the Co(PF3)2⁺ + PF3 + 2e⁻ channel in electron ionization of gas-phase Co(PF3)3 was studied in r2SCAN-D4//ωB97X-D3(BJ) (remark: not checked against measurements), where its thermochemical threshold at 0 K equals 8.70 eV.

Within CCSD(T)//ωB97X-D3(BJ), the gas-phase dissociative electron attachment e⁻ + PH(NMe2) → P(NMe2) + H⁻ (remark: not checked against measurements; spin-contaminated) is found to have a thermochemical threshold at 0 K of 2.40 eV.

Within PBE0-D3(BJ)//ωB97X-D3(BJ), the gas-phase dissociative electron attachment e⁻ + ZnMe(iPr) → ZnMe⁻ + iPr (remark: not checked against measurements) is found to have a thermochemical threshold at 0 K of 1.75 eV.

Within r2SCAN-D4//ωB97X-D3(BJ), the gas-phase dissociative ionization e⁻ + NiCp(OH) → NiCp + OH⁺ + 2 e⁻ (remark: not checked against measurements) is found to have a thermochemical threshold at 0 K of 17.33 eV.

the OH⁺ + TiO + 2e⁻ fragmentation channel of gas-phase TiO(OH) under electron impact was studied in B2GP-PLYP-D3(BJ)//ωB97X-D3(BJ) (remark: not checked against measurements), where its thermochemical threshold at 0 K equals 17.49 eV.

dissociative electron attachment to gas-phase RhF4 yielding RhF3⁻ + F was studied in r2SCAN-D4//ωB97X-D3(BJ) (remark: not checked against measurements; a ground state's spin is unsure), where its thermochemical threshold at 0 K equals 0.20 eV.

Within PBE0-D3(BJ)//ωB97X-D3(BJ), the gas-phase ion-pair formation e⁻ + [InH3]2 → InH3⁺ (as loosely held pieces) + InH3⁻ + e⁻ (remark: not checked against measurements) is found to have a thermochemical threshold at 0 K of 9.85 eV.

the gas-phase dissociative ionization e⁻ + RhMe → Rh + CH3⁺ + 2 e⁻ was studied in ωB97M-V//ωB97X-D3(BJ) (remark: not checked against measurements; a ground state's spin is unsure; an atom's spin-orbit lowering may be too small), where its thermochemical threshold at 0 K equals 12.18 eV.